CHOH* → HCO* + H* on Mo(110) by harmonic transition-state theory on rev-vdW-DF2 (remark: this method missed its lab check on barriers) -> log10 k_fwd (s⁻¹) at 200 °C 8.4, log10 k_fwd (s⁻¹) at 300 °C 9.3, log10 k_fwd (s⁻¹) at 400 °C 10.0, log₁₀(k_−1/s⁻¹), reverse step, per site with θ = 1 for each reacting adsorbate, T = 300 °C -4.4
the reaction Al(CH3CH(CH2)CH3)(Cp)* → Al(CH3CH(CH2)CH3)* + (Cp)* on Al/Ir-terminated IrAl(110) by harmonic transition-state theory on RPBE//rev-vdW-DF2 (remark: the saddle is mainly another motion than the bond's breaking) -> log10 k_fwd (s⁻¹) at 200 °C 5.7, log10 k_fwd (s⁻¹) at 300 °C 7.1, log10 k_fwd (s⁻¹) at 400 °C 8.1, log₁₀(k_−1/s⁻¹), reverse step, per site with θ = 1 for each reacting adsorbate, T = 300 °C 5.2
dissociation of CH3OH* into CH3* and OH* on Mo/N-terminated β-Mo2N(001) by harmonic transition-state theory on rev-vdW-DF2 (remark: this method missed its lab check on barriers) -> log10 k_fwd (s⁻¹) at 200 °C 0.4, log10 k_fwd (s⁻¹) at 300 °C 2.6, log10 k_fwd (s⁻¹) at 400 °C 4.2, log₁₀(k_−1/s⁻¹), reverse step, per site with θ = 1 for each reacting adsorbate, T = 300 °C -6.7, common logarithm of the reaction probability per molecule striking the surface from the gas at 300 °C -5.5
WOCl2* → WCl2* + O* on W(110) by harmonic transition-state theory on RPBE//rev-vdW-DF2 (remark: no saddle, as the path falls straight to the products) -> log10 k_fwd (s⁻¹) at 200 °C 7.1, log10 k_fwd (s⁻¹) at 300 °C 8.0, log10 k_fwd (s⁻¹) at 400 °C 8.6, log₁₀(k_−1/s⁻¹), reverse step, per site with θ = 1 for each reacting adsorbate, T = 300 °C 2.2
reaction RuCp(CO)* → Ru(CO)* + (Cp)* on Ru(0001) by harmonic transition-state theory on optB88-vdW//rev-vdW-DF2 (remark: the same calculation in rev-vdW-DF2 missed its lab check on barriers; close to its periodic image, so may depend on the cell's size; DFT didn't follow the whole path) -> log10 k_fwd (s⁻¹) at 200 °C 4.9, log10 k_fwd (s⁻¹) at 300 °C 6.2, log10 k_fwd (s⁻¹) at 400 °C 7.1, log₁₀(k_−1/s⁻¹), reverse step, per site with θ = 1 for each reacting adsorbate, T = 300 °C 7.1
the reaction SiCl(CH3)2* → SiClCH3* + CH3* on Ni(111) by harmonic transition-state theory on rev-vdW-DF2 (remark: this method missed its lab check on barriers) -> log10 k_fwd (s⁻¹) at 200 °C 7.2, log10 k_fwd (s⁻¹) at 300 °C 8.1, log10 k_fwd (s⁻¹) at 400 °C 8.7, log₁₀(k_−1/s⁻¹), reverse step, per site with θ = 1 for each reacting adsorbate, T = 300 °C 6.9
reaction Hhfac* → hfac* + H* on Ir(211), Hhfac: hexafluoroacetylacetone (enol), hfac: hexafluoroacetylacetonate by harmonic transition-state theory on rev-vdW-DF2 (remark: this method missed its lab check on barriers) -> log10 k_fwd (s⁻¹) at 200 °C 6.5, log10 k_fwd (s⁻¹) at 300 °C 7.6, log10 k_fwd (s⁻¹) at 400 °C 8.4, log₁₀(k_−1/s⁻¹), reverse step, per site with θ = 1 for each reacting adsorbate, T = 300 °C 2.5, common logarithm of the reaction probability per molecule striking the surface from the gas at 300 °C 0.0
reaction W(CH3C(CH2)(CH3)N)* → W* + CH3C(CH2)(CH3)N* on Si-terminated tetragonal WSi2(112) by harmonic transition-state theory on RPBE//rev-vdW-DF2 (remark: the saddle has no imaginary mode on a rigid slab; the barrier may be too low, as DFT didn't follow the whole path; a much lower path may exist; an earlier saddle may be higher) -> log10 k_fwd (s⁻¹) at 200 °C -9.7, log10 k_fwd (s⁻¹) at 300 °C -5.9, log10 k_fwd (s⁻¹) at 400 °C -3.3, log₁₀(k_−1/s⁻¹), reverse step, per site with θ = 1 for each reacting adsorbate, T = 300 °C 2.8
surface reaction RhCl(CO)_ads → RhCl_ads + CO_ads on Rh(111) with an O precoverage of 7.9 × 10¹⁴ atoms/cm², in-plane cell area 1.01 nm² by harmonic transition-state theory on RPBE//rev-vdW-DF2 (remark: the layer rearranges into a higher form than its reference, and a lower one may exist; the barrier may be too high, as the path starts above the reactants' lowest state; the search may have missed a lower arrangement of the layer) -> log10 k_fwd (s⁻¹) at 200 °C 2.0, log10 k_fwd (s⁻¹) at 300 °C 3.9, log10 k_fwd (s⁻¹) at 400 °C 5.2, log₁₀(k_−1/s⁻¹), reverse step, per site with θ = 1 for each reacting adsorbate, T = 300 °C 4.5
CH3NCH2* → CH3NCH* + H* on the Mo/Si-terminated (110) surface of tetragonal MoSi2 by harmonic transition-state theory on optB88-vdW//rev-vdW-DF2 (remark: the same calculation in rev-vdW-DF2 missed its lab check on barriers) -> log10 k_fwd (s⁻¹) at 200 °C 8.1, log10 k_fwd (s⁻¹) at 300 °C 9.0, log10 k_fwd (s⁻¹) at 400 °C 9.7, log₁₀(k_−1/s⁻¹), reverse step, per site with θ = 1 for each reacting adsorbate, T = 300 °C 6.9, common logarithm of the reaction probability per molecule striking the surface from the gas at 300 °C 0.0
reaction Ti(N(CH3)2)2Cl2* + SiH3* → Ti(N(CH3)2)2Cl* + SiH3Cl* on Si-terminated C54-TiSi2(111) by harmonic transition-state theory on RPBE//rev-vdW-DF2 -> 200 °C forward rate constant per site at unit coverages, log10(k/s⁻¹) -0.4, 300 °C forward rate constant per site at unit coverages, log10(k/s⁻¹) 1.8, 400 °C forward rate constant per site at unit coverages, log10(k/s⁻¹) 3.4
scission of surface-bound CHCCHCHC into surface-bound CCHCHC and CH on the Al termination of θ-CuAl2(001) by harmonic transition-state theory on rev-vdW-DF2 (remark: this method missed its lab check on barriers; the surface itself rearranges) -> log10 k_fwd (s⁻¹) at 200 °C -3.2, log10 k_fwd (s⁻¹) at 300 °C -0.4, log10 k_fwd (s⁻¹) at 400 °C 1.7, log₁₀(k_−1/s⁻¹), reverse step, per site with θ = 1 for each reacting adsorbate, T = 300 °C 2.7
splitting of CHNH* into CH* and NH* on the Mo5Si3(110) surface with silicon as the outermost layer by harmonic transition-state theory on r2SCAN+rVV10//rev-vdW-DF2 (remark: the same calculation in rev-vdW-DF2 missed its lab check on barriers) -> log10 k_fwd (s⁻¹) at 200 °C 3.4, log10 k_fwd (s⁻¹) at 300 °C 5.2, log10 k_fwd (s⁻¹) at 400 °C 6.4, log₁₀(k_−1/s⁻¹), reverse step, per site with θ = 1 for each reacting adsorbate, T = 300 °C -3.9
surface reaction CH3OH(a) → CH3(a) + OH(a) on Si-terminated MnP-structured RhSi(011) (axes b < a < c) by harmonic transition-state theory on rev-vdW-DF2 (remark: this method missed its lab check on barriers; a structure isn't fully relaxed) -> log10 k_fwd (s⁻¹) at 200 °C 2.6, log10 k_fwd (s⁻¹) at 300 °C 4.5, log10 k_fwd (s⁻¹) at 400 °C 5.8, log₁₀(k_−1/s⁻¹), reverse step, per site with θ = 1 for each reacting adsorbate, T = 300 °C -11.2, common logarithm of the reaction probability per molecule striking the surface from the gas at 300 °C -4.4
Al(N(CH3)2)2F* → Al(N(CH3)2)F* + N(CH3)2* on the Al-terminated RuAl(100) surface by harmonic transition-state theory on optB88-vdW//rev-vdW-DF2 (remark: the same calculation in rev-vdW-DF2 missed its lab check on barriers) -> log10 k_fwd (s⁻¹) at 200 °C 0.4, log10 k_fwd (s⁻¹) at 300 °C 2.8, log10 k_fwd (s⁻¹) at 400 °C 4.4, log₁₀(k_−1/s⁻¹), reverse step, per site with θ = 1 for each reacting adsorbate, T = 300 °C 11.1, common logarithm of the reaction probability per molecule striking the surface from the gas at 300 °C 0.0
scission of surface-bound CH3C(C)CH into surface-bound CH3CC and CH on the Al/Co termination of CoAl(110) by harmonic transition-state theory on r2SCAN+rVV10//rev-vdW-DF2 (remark: the same calculation in rev-vdW-DF2 missed its lab check on barriers; the slab's lower magnetic state isn't used) -> log10 k_fwd (s⁻¹) at 200 °C 6.8, log10 k_fwd (s⁻¹) at 300 °C 7.9, log10 k_fwd (s⁻¹) at 400 °C 8.6, log₁₀(k_−1/s⁻¹), reverse step, per site with θ = 1 for each reacting adsorbate, T = 300 °C 1.6
the reaction AlH2F* → AlHF* + H* on Al-terminated Al3Ta(110) by harmonic transition-state theory on rev-vdW-DF2 (remark: this method missed its lab check on barriers) -> log10 k_fwd (s⁻¹) at 200 °C 6.6, log10 k_fwd (s⁻¹) at 300 °C 7.9, log10 k_fwd (s⁻¹) at 400 °C 8.8, common logarithm of the reaction probability per molecule striking the surface from the gas at 300 °C 0.0
the reaction cyclo[C(CH3)(SiCl3)CHCHCHCH]* → (MeCp)* + SiCl3* on Si-terminated PtSi(011) (axes b < a < c) by harmonic transition-state theory on rev-vdW-DF2 (remark: this method missed its lab check on barriers; further bonds break past the saddle) -> log10 k_fwd (s⁻¹) at 200 °C -6.5, log10 k_fwd (s⁻¹) at 300 °C -2.8, log10 k_fwd (s⁻¹) at 400 °C -0.3, log₁₀(k_−1/s⁻¹), reverse step, per site with θ = 1 for each reacting adsorbate, T = 300 °C -9.5, common logarithm of the reaction probability per molecule striking the surface from the gas at 300 °C -6.6
splitting of COOH* into CO* and OH* on the Mo3Si(110) surface with silicon as the outermost layer by harmonic transition-state theory on RPBE//rev-vdW-DF2 (remark: the saddle is mainly another motion than the bond's breaking) -> log10 k_fwd (s⁻¹) at 200 °C 8.3, log10 k_fwd (s⁻¹) at 300 °C 9.2, log10 k_fwd (s⁻¹) at 400 °C 9.8, log₁₀(k_−1/s⁻¹), reverse step, per site with θ = 1 for each reacting adsorbate, T = 300 °C -4.0
splitting of an adsorbed C2H6 molecule into 2 CH3 adspecies on Si/Ti-terminated Ti5Si3(0001) by harmonic transition-state theory on optB88-vdW//rev-vdW-DF2 (remark: the same calculation in rev-vdW-DF2 missed its lab check on barriers; the program warned about an electronic state) -> log10 k_fwd (s⁻¹) at 200 °C -4.1, log10 k_fwd (s⁻¹) at 300 °C -1.2, log10 k_fwd (s⁻¹) at 400 °C 0.9, log₁₀(k_−1/s⁻¹), reverse step, per site with θ = 1 for each reacting adsorbate, T = 300 °C -15.8, common logarithm of the reaction probability per molecule striking the surface from the gas at 300 °C -13.0
the reaction CH3CH2C* → CH3CHC* + H* on Sc/Si-terminated ScSi(010) (axes c < a < b) by harmonic transition-state theory on rev-vdW-DF2 (remark: this method missed its lab check on barriers; the program warned about an electronic state) -> log10 k_fwd (s⁻¹) at 200 °C 7.2, log10 k_fwd (s⁻¹) at 300 °C 8.2, log10 k_fwd (s⁻¹) at 400 °C 9.0
the reaction Ni(dmap)* → Ni* + dmap* on Ni-terminated δ-Ni2Si(100) (axes b < a < c), dmap: 1-dimethylamino-2-propoxide by harmonic transition-state theory on optB88-vdW//rev-vdW-DF2 (remark: the same calculation in rev-vdW-DF2 missed its lab check on barriers) -> log10 k_fwd (s⁻¹) at 200 °C 0.0, log10 k_fwd (s⁻¹) at 300 °C 2.4, log10 k_fwd (s⁻¹) at 400 °C 4.0, log₁₀(k_−1/s⁻¹), reverse step, per site with θ = 1 for each reacting adsorbate, T = 300 °C 2.1
CH3C(N)CH2O* → CH3C(CH2)N* + O* on Cu(111) by harmonic transition-state theory on r2SCAN+rVV10//rev-vdW-DF2 (remark: the same calculation in rev-vdW-DF2 missed its lab check on barriers) -> log10 k_fwd (s⁻¹) at 200 °C -0.1, log10 k_fwd (s⁻¹) at 300 °C 2.1, log10 k_fwd (s⁻¹) at 400 °C 3.7, log₁₀(k_−1/s⁻¹), reverse step, per site with θ = 1 for each reacting adsorbate, T = 300 °C 5.6
carbon-depositing step CH3C* → CH3* + C* on mixed cobalt/silicon-terminated CoSi(100) by harmonic transition-state theory on RPBE//rev-vdW-DF2 -> log10 k_fwd (s⁻¹) at 200 °C -9.1, log10 k_fwd (s⁻¹) at 300 °C -5.1, log10 k_fwd (s⁻¹) at 400 °C -2.4